Computed values

## FePt5P [P4/mmm]
r²SCAN results
resistivity times mean free path along worst axis: 40.4 ×10⁻¹⁶ Ω m²

## Ag2NiCr2Se6 [C2/m]
r²SCAN results
formation energy: -0.47 eV per atom

## La6RuIrPt2 [R3]
r²SCAN results
colour CIELAB (L*): 75
colour CIELAB (a*): -1
colour CIELAB (b*): 4
colour CIELAB (C*): 4

## KAg2PSe4 [I-42m]
r2SCAN+rVV10 results
density: 4.93 g/cm³